Calculated properties

* Pb7SSe4Te2 (R-3m), +1.6% uniaxial strain along [11-20]: WC theoretical band gap 0.41 eV
* MnRh2Al (P4/mmm, tetragonal): vdW-DF2 net magnetic moment 1.03 μB per atom
* Na2AgTlF6 (R3, rhombohedral), under 5 GPa pressure: GLLB-SC theoretical smallest direct gap 3.677 eV
* BaMn2Pb2 (I4/mmm, tetragonal): HSEsol density of states within about 0.2 eV of the Fermi level 0.171 states/eV per atom, largest spin moment on one atom 4.386 μB
* Li4SrAs2 (R-3m, rhombohedral): PET-MAD-S 1.6 (machine-learned potential) (remark: without LO-TO splitting) highest zone-center phonon frequency 421 cm⁻¹
* CaPdGa (P21/c, monoclinic): MACE-MPA-0 (machine-learned potential) (remark: without LO-TO splitting) highest zone-center phonon frequency 205 cm⁻¹
* CuAgC4N6 (Amm2, orthorhombic): r²SCAN0 theoretical band gap 4.63 eV
* SrGaBi2 (P4/mmm, tetragonal): HSE06 volume 29.6 Å³ per atom